First-principles data

Within PBEsol, CaPtAl4 (Cmcm) is found to have a formation enthalpy of -0.63 eV per atom.
Cd₄HgO₅ (C2/m, #12) was studied in optPBE-vdW (remark: doubtful: it includes the strain energy of another functional's geometry), where its formation enthalpy equals -0.99 eV per atom.
Within MS-PBEl, PdZn₅ (P6̄2m, #189) (remark: doubtful: it includes the strain energy of another functional's geometry) is found to have a formation enthalpy of -0.24 eV per atom.
Within r2SCAN+rVV10, Ba₄Sr₄CuAg₃Sb₄ (P4̄3m, #215) (remark: doubtful: it includes the strain energy of another functional's geometry) is found to have a formation enthalpy of -0.78 eV per atom.
A nanosheet of InGaSeTe (P3m1, #156) (1 ML) was studied in r2SCAN+D3(BJ), where its formation enthalpy equals -0.41 eV per atom.
WAs (Cmcm, #63) was studied in r²SCAN, where its formation enthalpy equals 0.18 eV per atom.
Pd₂Cu₇Al₂Sn (Imm2, #44) was studied in PET-OMat-S (machine-learned potential), where its formation enthalpy equals -0.26 eV per atom.
Within MS0, SrPt2Si (P6222) (remark: doubtful: it includes the strain energy of another functional's geometry) is found to have a formation enthalpy of -0.89 eV per atom.
Within OFR2, PdCu3Ga3 (P63/m) (remark: doubtful: it includes the strain energy of another functional's geometry) is found to have a formation enthalpy of -0.21 eV per atom.
Ir₂As₂TeSe (P2₁, #4) was studied in PBEsol, where its formation enthalpy equals -0.48 eV per atom.
Within BEEF-vdW, WMo₄S₁₀ (Cm, #8) (remark: doubtful: it includes the strain energy of another functional's geometry) is found to have a formation enthalpy of -0.88 eV per atom.
Within rVV10, a nanosheet of Ta₂TiPt₂Se₁₀ (Cm, #8) (1 ML) is found to have a formation enthalpy of -0.51 eV per atom.
Within PBEsol, Mg₂AgPd₃Al₄ (P1, #1) is found to have a formation enthalpy of -0.51 eV per atom.
Within LDA, Ca3PBr2Cl (P4/mmm) is found to have a formation enthalpy of -2.09 eV per atom.
Within MS-B86bl, In₄SeS (C2/m, #12) (remark: doubtful: it includes the strain energy of another functional's geometry) is found to have a formation enthalpy of -0.23 eV per atom.
Within r²SCAN, Sr₃SnGe₂F₁₈ (R32, #155) is found to have a formation enthalpy of -3.32 eV per atom.
Lu2CAt2 (P-3m1) was studied in r2SCAN+D3(BJ), where its formation enthalpy equals -1.14 eV per atom.
Within r2SCAN+SOC, Ta₂NbW₉ (Immm, #71) is found to have a formation enthalpy of -0.08 eV per atom.
Within HSE06, LiMg3W2Pd18 (I4mm) is found to have a formation enthalpy of -0.41 eV per atom.
Sn2Se3 (P-3m1) was studied in rVV10, where its formation enthalpy equals -0.37 eV per atom.
Within MS1, Zn2Al3GaSe4S4 (P222) is found to have a formation enthalpy of -0.92 eV per atom.
Sc₂HfZr₃Zn₆ (I4mm, #107) was studied in r2SCAN+SOC (remark: doubtful: it includes the strain energy of another functional's geometry), where its formation enthalpy equals -0.33 eV per atom.
Within HSE06, Al4TeS5 (Imm2) is found to have a formation enthalpy of -1.08 eV per atom.
Within LDA, Fe₂Co₂PtNi (P3̄m1, #164) (remark: doubtful: it includes the strain energy of another functional's geometry) is found to have a formation enthalpy of 0.05 eV per atom.